## amorphous-phase InGaZnO4, Zn atom (bonded to 4 O; 3.56 Å from the defect) at interstitial H (charge -1; as H on metal; nearest metals Ga at 1.7 Å, Zn at 1.7 Å, Zn at 2.7 Å, Ga at 3.3 Å and Ga at 3.3 Å)
r2SCAN results
remark: such values missed their lab check; a learned potential made the glass; usually not the lowest form at this charge; includes a lasting rearrangement of the glass
⁶⁷Zn quadrupolar coupling constant C_Q: -23.8 MHz
asymmetry parameter of the nuclear quadrupole interaction: 0.28